Compound  Space group  System  Theory  Computed band gap [eV]  measured
tetragonal CsIF  I4/mmm, tetragonal  on the lattice of CsBrF  PBEsol  2.32  -
tetragonal LaPtAs  I41md, tetragonal  -1.5% biaxial strain in the (110) plane  OFR2  0.00  -
trigonal ZrHfNbN3  P3m1, trigonal  -1.5% biaxial strain in the (0001) plane  r2SCAN  0.00  -
zinc-blende ZnSe  F-43m  -1.5% uniaxial strain along [111]  HSE06  2.39  unstrained ZnSe (zincblende, F-43m): band gap 2.7 eV (298 K)
rhombohedral In2S2Te  R3m, rhombohedral  -  HSE06  0.00  -
AlAs  -  at 4.5 GPa  PBE0@PBE  2.64  AlAs (F-43m) at ambient pressure: band gap 2.16 eV (approximate)
tetragonal W2MoSi  P42/mmc, tetragonal  on the lattice of V2MoSi  BEEF-vdW  0.00  -
rhombohedral ordered Mg0.5Hg0.5S  R-3m, rhombohedral  -  r2SCAN  1.93  -
tetragonal BaSrSbF  P4/nmm, tetragonal  on the lattice of BaSrBiF  r2SCAN+D4  1.23  -
rhombohedral SrPbSe2  R-3m, rhombohedral  on the lattice of BaPbSe2  HLE17  2.20  -
tetragonal Ba2SrLa3Ca6  I4mm, tetragonal  -1.5% biaxial strain in the (110) plane  PBEsol  0.00  -
monoclinic IrTeS2  C2/m, monoclinic  -  LDA  0.00  -
orthorhombic ordered Hf0.5Zr0.5B2  Pmmm, orthorhombic  1 + 1 superlattice  HSE12s+SOC  0.00  -
cubic LaCaAuAg  F-43m, cubic  -  HISS  0.00  -
HfZrTi2Ta4Ge4  Amm2  -  HSEsol+SOC  0.00  -
RbYTe2  R-3m  -  DD-PBE0  2.18  -